{"compound": "BaGa2Ge2", "space_group": "P-3m1", "method": "PET-OMAD-S (machine-learned potential)", "remark": "doubtful: the cell is unstable against strain in DFT", "elastic constant C11 [GPa]": 80.66, "elastic constant C12 [GPa]": 24.80, "elastic constant C13 [GPa]": 35.89, "elastic constant C33 [GPa]": 75.04, "elastic constant C44 [GPa]": -9.99}
{"compound": "LaCrCl3F3", "space_group": "Fmm2", "method": "optB86b-vdW+U+SOC", "magnetic moment [μB per atom]": 0.4}
{"compound": "NbFeRh6", "space_group": "P4/mmm", "system": "neutral vacancy on the Rh sublattice (site 2 of 2), 32-atom supercell, elemental reference states", "method": "PBEsol", "formation energy [eV]": 2.6}
{"compound": "Mg2ZnHgSe4", "space_group": "Cm", "method": "r2SCAN", "volume [Å³ per atom]": 26}